Simulation summary

## CdMg₄O₆Zn (Cm, monoclinic)
r2SCAN results
volume: 12.5 Å³/atom

## Ca4Ir (I41/amd), (001) surface, 4.0 Å film
PET-MAD-S 1.6 (machine-learned potential) results
surface energy: 0.50 J/m2

## AuCuZr (P6̄m2, hexagonal)
LDA results
density of states within about 0.4 eV of the Fermi level: 0.605 states/eV per atom

## SSb₂Te₂ (Cm, monoclinic), Sᵢ (q = 0), 30-atom cell, chemical potentials of the pure elements
PBEsol results
remark: doubtful: it includes the strain energy of another functional's geometry
formation energy: 0.90 eV

## N₂SiTi₄ (Cmcm, orthorhombic), Nᵢ (q = 0), 42-atom cell, chemical potentials of the pure elements
vdW-DF-cx results
remark: doubtful: it includes the strain energy of another functional's geometry
formation energy: -1.27 eV

## CdCl₆Rb₄ (R3̄c, rhombohedral), Cs(Rb) (8-fold site), substituted fraction x = 1/16
PBEsol results
substitution energy: -0.08 eV

## ordered Mg₀.₅Zn₀.₅Te (Pna2₁, orthorhombic), (010) surface, d_slab = 13.3 Å
HISS results
remark: doubtful: it includes the strain energy of another functional's geometry
surface energy: 0.30 J/m2

## Cl₂OPd₂ (I4₁/amd, tetragonal), N(O), doped with 25% nitrogen
r2SCAN results
net spin moment of the cell: 0.986 μB
largest spin moment on one atom: 0.113 μB

## PtSbSi (Pbca, orthorhombic)
HSE06 results
calculated widest gap near the Fermi level: 0.462 eV
calculated gap between filled and empty levels: 0.462 eV

## S₄Sb₆Se₂Te₃, S(Se) (q = 0) (3-fold site) in a sheet, 30-atom simulation cell
r2SCAN results
remark: doubtful
electron affinity: 4.34 eV

## AtBr₃Tl₄ (Cmmm, orthorhombic), In(Tl) (next to 2 At and 4 Br), substituted fraction x = 1/16
HSE06 results
calculated widest gap near the Fermi level: 2.304 eV
calculated gap between filled and empty levels: 2.304 eV

## FeLaSi₃ (I4mm, tetragonal), (100) surface, d_slab = 4.1 Å
HSE06 results
magnetic moment: 0.58 μB/atom

## InSnZr₂ (P4/mmm, tetragonal), Pb(In), substituted fraction x = 1/8
r2SCAN results
density of states within about 0.4 eV of the Fermi level: 0.503 states/eV per atom

## HNSr (Pnma, orthorhombic), (110) surface, d_slab = 10.4 Å
r²SCAN+D4 results
remark: doubtful: it includes the strain energy of another functional's geometry
surface energy: 0.65 J/m2

## Fe2NiGa (F-43m), (110) surface, 4.0 Å film
r2SCAN results
surface energy: 1.92 J/m2

## WMoSe2Te2 (P-3m1), As substituting for Te (site 2 of 2), 1 in 16
MACE-MPA-0+D3(BJ) (machine-learned potential) results
substitution energy: 0.17 eV